First-principles data

Ta5Al intermetallic (Cmmm, no. 65); r2SCAN+rVV10; heat of formation: -0.08 eV/atom
Ta5Sn intermetallic (Cmmm, no. 65); DFT-PBEsol; heat of formation: -0.04 eV/atom